Computed values

We ran harmonic transition-state theory on r2SCAN+rVV10//rev-vdW-DF2 on Mo(PF3)* → Mo* + PF3* on the Mo(110) surface (remark: the same calculation in rev-vdW-DF2 missed its lab check on barriers; no saddle, as the path falls straight to the products) and found that its log10 k_fwd (s⁻¹) at 200 °C is 9.0, its log10 k_fwd (s⁻¹) at 300 °C is 9.6, its log10 k_fwd (s⁻¹) at 400 °C is 10.0 and its log10(k_rev/s⁻¹) at 300 °C, per site at unit coverages is 12.2.
We ran harmonic transition-state theory on rev-vdW-DF2 on the surface step CH3C(C)C(C)CH2* + O* → CH2C(C)C(C)CH2* + OH* on the (10-15) face of ruthenium (remark: this method missed its lab check on barriers) and found that its base-10 logarithm of the per-site forward rate constant in s⁻¹ at 200 °C and unit coverages is -0.8, its base-10 logarithm of the per-site forward rate constant in s⁻¹ at 300 °C and unit coverages is 1.5, its base-10 logarithm of the per-site forward rate constant in s⁻¹ at 400 °C and unit coverages is 3.2 and its log10(k_rev/s⁻¹) at 300 °C, per site at unit coverages is 3.2.
When RhO(chd)* → RhO* + chd* on the Rh(211) surface (chd: 1,3-cyclohexadiene) is calculated with harmonic transition-state theory on rev-vdW-DF2 (remark: this method missed its lab check on barriers; the barrier may be too low, as DFT didn't follow the whole path), the log10 k_fwd (s⁻¹) at 200 °C is 11.2, the log10 k_fwd (s⁻¹) at 300 °C is 11.4, the log10 k_fwd (s⁻¹) at 400 °C is 11.6 and the log10(k_rev/s⁻¹) at 300 °C, per site at unit coverages is 6.6.
We ran harmonic transition-state theory on r2SCAN+rVV10//rev-vdW-DF2 on the reaction of adsorbed N,N'-dimethylacetamidinate with adsorbed HCOOH to give adsorbed N,N'-dimethylacetamidine and adsorbed HCOO on Ir(111) (HMe-amd: N,N'-dimethylacetamidine, Me-amd: N,N'-dimethylacetamidinate) (remark: the same calculation in rev-vdW-DF2 missed its lab check on barriers) and found that its base-10 logarithm of the per-site forward rate constant in s⁻¹ at 200 °C and unit coverages is 8.4, its base-10 logarithm of the per-site forward rate constant in s⁻¹ at 300 °C and unit coverages is 9.1, its base-10 logarithm of the per-site forward rate constant in s⁻¹ at 400 °C and unit coverages is 9.5 and its log10(k_rev/s⁻¹) at 300 °C, per site at unit coverages is 6.4.